Simulation summary

compound & symmetry & case & method & remark & result \\
\hline
tetragonal Sc$_2$HfNbGe$_2$ & P$\bar{4}$m2, #115 & on the lattice of Sc2TiNbGe2 & DFT-HSE06 & - & D(E) averaged from about 0.2 eV below to about 0.2 eV above E$_F$ 0.534 states/eV per atom \\
hexagonal Mg$_4$PtZnGe$_2$ & P$\bar{6}$m2, #187 & - & r²SCAN+SOC & - & V/N 18.3 Å³ per atom \\
tetragonal Cd$_2$Cu & P4/mmm, #123 & - & DFT-r2SCAN & - & c-axis resistivity–mean free path product 10.82 10⁻¹⁶ Ω m² \\
hexagonal Ta$_3$Ti$_3$Ge$_2$Si & P$\bar{6}$2m, #189 & - & PBEsol+DMFT & - & long-time d-shell moment in the paramagnet (maximum over sites) 0.139 Bohr magnetons; largest instantaneous d-shell moment m$_{inst}$ 1.618 Bohr magnetons; quasi-particle mass in units of the bare band mass 1.113 \\
ScSbNi2O6 & R3 & -1.5% biaxial strain in the (11-20) plane & DFT-HSE06 & not the ground state & calculated E$_{gap}$ 4.25 eV \\
tetragonal K$_2$BaTa$_2$O$_7$ & I4/mmm, #139 & at 8 GPa & DFT-HSE06 & without LO-TO splitting & highest phonon wavenumber at q = 0 (without LO–TO splitting) 870 cm-1 \\
MgCdZn2S4 & P-42m & -1% biaxial strain in the (001) plane & HSE06+BSE & - & BSE refractive index at 589 nm 2.567 \\
Al2PSb & Cm & - & SCAN+rVV10 & - & E$_{form}$ -0.41 eV/atom \\
Si4C3Ge & Pmm2 & +2% biaxial strain in the (001) plane & DFT-PBEsol & doubtful & E$_{strained}$ − E$_{unstrained}$ 8.995 meV/atom \\
Sr2AgAuO4 & C2/m & - & DFT-PBEsol & doubtful & average electronic part of the relative permittivity 9.484; static refractive index n(0) averaged over directions 3.080 \\
cubic CuAuSn & F$\bar{4}$3m, #216 & - & DFT-PBEsol & - & elastic tensor component C$_{44}$ 20.03 GPa; Hill-averaged Poisson ratio 0.416; aggregate compressional wave velocity V$_P$ 3.399 km s⁻¹; transverse acoustic velocity v$_T$ in polycrystalline form 1.290 km s⁻¹; Debye temperature derived from elastic moduli 164.4 K \\
CaMgSbH & P4/nmm & - & DFT-HSE06 & without LO-TO splitting & highest phonon wavenumber at q = 0 (without LO–TO splitting) 801 cm-1 \\
D03 Fe$_3$Al & - & +1% biaxial strain in the (001) plane & DFT-r2SCAN & - & V/N 11.9 Å³ per atom \\
rhombohedral Sc$_2$PN & R$\bar{3}$m, #166 & - & optB88-vdW & - & E$_{form}$ -1.72 eV/atom \\
tetragonal SnFCl & P4/nmm, #129 & - & GW (G0W0@HSE06) & - & calculated E$_{gap}$ 4.12 eV \\
monoclinic CuAu$_2$Ag$_6$Sn$_3$ & C2/m, #12 & - & PET-OMAD-S (machine-learned potential) & - & Debye temperature derived from elastic moduli 160.2 K \\
CsKSe & P42/mmc & - & DFT-r2SCAN & - & lowest Γ-point phonon frequency excluding acoustic modes (imaginary reported as negative) 46.04 cm-1 \\
tetragonal BaMn$_2$Bi$_2$ & I4/mmm, #139 & at 1 GPa & PBEsol+DMFT & - & calculated E$_{gap}$ 0.00 eV \\
tetragonal ordered Mg$_{0.5}$Zn$_{0.5}$O & P4/nmm, #129 & -1.5% uniaxial strain along [100] & PET-OMAD-S (machine-learned potential) & - & E$_{strained}$ − E$_{unstrained}$ 1.821 meV/atom; tension-positive uniaxial stress -4.192 GPa \\
Cd3ZnTe4 & Amm2 & - & PET-OMat-S+D3(BJ) (machine-learned potential) & - & lowest Γ-point phonon frequency excluding acoustic modes (imaginary reported as negative) 16.09 cm-1 \\
Zr3PdAu5Al3 & Imm2 & - & r²SCAN+SOC & - & D(E) averaged from about 0.4 eV below to about 0.4 eV above E$_F$ 0.294 states/eV per atom \\
CaF2-type CoSi$_2$ & - & -3% uniaxial strain along [111] & DFT-r2SCAN & - & ab-plane ρ × λ 9.324 10⁻¹⁶ Ω m²; c-axis resistivity–mean free path product 9.187 10⁻¹⁶ Ω m²; E$_{strained}$ − E$_{unstrained}$ 10.26 meV/atom; tension-positive uniaxial stress -8.713 GPa \\
cubic HfScZn$_2$ & Fm$\bar{3}$m, #225 & - & DFT-HSE06 & - & calculated E$_{gap}$ 0.00 eV \\
tetragonal YInGa$_2$N$_4$ & I$\bar{4}$, #82 & -3.6% biaxial strain in the (001) plane & DFT-r2SCAN & - & length of lattice vector a 4.714 angstrom; cell length c 9.766 angstrom; density 6.108 g/cm³; ⟨d$_{NN}$⟩ 2.014 angstrom; distance from indium to the closest atom in its first coordination shell 2.159 angstrom; largest In–ligand distance in the first coordination shell 2.159 angstrom \\
tetragonal MgAg$_2$SbS$_4$ & I$\bar{4}$2m, #121 & - & DFT-PBEsol & - & E$_{form}$ -0.38 eV/atom \\
tetragonal HfRhCuSi$_2$ & I$\bar{4}$m2, #119 & - & DFT-r2SCAN & - & V/N 14.5 Å³ per atom \\
orthorhombic WMo$_5$ & Cmmm, #65 & - & DFT-r2SCAN & without LO-TO splitting & highest phonon wavenumber at q = 0 (without LO–TO splitting) 263 cm-1 \\
monoclinic SnWMoS$_6$ & Cm, #8 & +2% uniaxial strain along [010] & HSE06+D3(BJ) & - & calculated min. direct gap 1.018 eV \\
MgZrIrIn & F-43m & +3% uniaxial strain along [110] & MS2 & - & calculated min. direct gap 1.319 eV \\
orthorhombic Nb$_2$AlSiGe & Imm2, #44 & - & r²SCAN+SOC & - & D(E) averaged from about 0.2 eV below to about 0.2 eV above E$_F$ 0.436 states/eV per atom \\
InAl3P2Sb2 & Amm2 & - & DFT (LDA) & - & bulk modulus B$_0$ 67 GPa \\
cubic Rh$_7$Ga & Fm$\bar{3}$m, #225 & +1.6% uniaxial strain along [001] & DFT-PBEsol & without LO-TO splitting & highest phonon wavenumber at q = 0 (without LO–TO splitting) 268 cm-1 \\